Calculated properties

We ran r2SCAN on tetragonal Cd4ZnS5 (space group I-4) and found that its net spin moment is 0.00 μ_B/atom.

When vacancy-ordered double perovskite Cs2TeCl6 (space group Fm-3m) is calculated with r2SCAN, the net spin moment is 0.00 μ_B/atom.

When wurtzite gallium arsenide is calculated with HSE06, the net spin moment is 0.00 μ_B/atom.

We ran r²SCAN+rVV10 on NaAuTe (space group P63/mmc) and found that its net spin moment is 0.00 μ_B/atom.

When rhombohedral Bi3Se4 (space group R-3m) is calculated with optB86b-vdW, the net spin moment is 0.00 μ_B/atom.

When Tl2Sc3Te6 (space group C2/m) is calculated with r²SCAN+rVV10, the net spin moment is 0.00 μ_B/atom.

When rhombohedral NdCu3S3 (space group R-3) is calculated with HSE06 (remark: 4f moments left out), the net spin moment is 0.00 μ_B/atom.

We ran r2SCAN on tetragonal NbO(AsO4) (space group P4/nmm) and found that its net spin moment is 0.00 μ_B/atom.

We ran HSE06 on orthorhombic perovskite yttrium scandate and found that its net spin moment is 0.00 μ_B/atom.

When C14 Laves phase Na2Ba (space group P63/mmc) is calculated with r2SCAN, the net spin moment is 0.00 μ_B/atom.

When orthorhombic nickel germanide is calculated with r²SCAN+rVV10, the net spin moment is 0.00 μ_B/atom.

When rhombohedral Mn3Ge2 (space group R-3m) is calculated with r2SCAN, the net spin moment is 0.00 μ_B/atom.

When monoclinic La2O2(O2) (space group C2/m) is calculated with r²SCANh, the net spin moment is 0.00 μ_B/atom.

We ran r²SCANh on CaHgO2 (space group R-3m) and found that its net spin moment is 0.00 μ_B/atom.

We ran HSEsol on orthorhombic Zn4TeS3 (space group Pmn21) and found that its net spin moment is 0.00 μ_B/atom.

We ran r2SCAN on orthorhombic Ho2S (space group Pnma) (remark: 4f moments left out) and found that its net spin moment is 0.00 μ_B/atom.

We ran r2SCAN on monoclinic SrLaO2(O2) (space group Cm) (remark: the magnetic order is undecided) and found that its net spin moment is 0.17 μ_B/atom.

We ran r²SCAN+U on NaCrP2O7 (space group C2) and found that its net spin moment is 0.00 μ_B/atom.

When monoclinic Ba2LaTaO6 (space group C2/m) is calculated with r2SCAN, the net spin moment is 0.00 μ_B/atom.

When monoclinic NaGaP (space group C2/m) is calculated with HSE06, the net spin moment is 0.00 μ_B/atom.

When tetragonal Ca2LaN (space group I4/mmm) is calculated with r2SCAN (remark: the magnetic order is undecided), the net spin moment is 0.04 μ_B/atom.

When monoclinic W3Sb2O12 (space group P21/c) is calculated with HSE06, the net spin moment is 0.00 μ_B/atom.

We ran r2SCAN on orthorhombic Ni3RuSi2 (space group Pmc21) and found that its net spin moment is 0.00 μ_B/atom.

When orthorhombic silicon monosulfide (space group Pnma) is calculated with r2SCAN, the net spin moment is 0.00 μ_B/atom.

When trigonal ScTiO (space group P-3m1) is calculated with r2SCAN, the net spin moment is 0.00 μ_B/atom.

We ran r2SCAN on orthorhombic Hf3Ni4Si4 (space group Immm) and found that its net spin moment is 0.00 μ_B/atom.

When Bi2Te3-type indium(III) telluride is calculated with rev-vdW-DF2, the net spin moment is 0.00 μ_B/atom.

When CaAl2O4 (space group P21) is calculated with r²SCANh, the net spin moment is 0.00 μ_B/atom.

When SiAsN3 (space group P21) is calculated with r2SCAN, the net spin moment is 0.00 μ_B/atom.

We ran r2SCAN on KTaB2O6 (space group Pmn21) and found that its net spin moment is 0.00 μ_B/atom.

When orthorhombic Ni3GeS (space group Pmc21) is calculated with r²SCAN+rVV10, the net spin moment is 0.00 μ_B/atom.

When tetragonal lead orthogermanate (space group P42/mbc) is calculated with r2SCAN, the net spin moment is 0.00 μ_B/atom.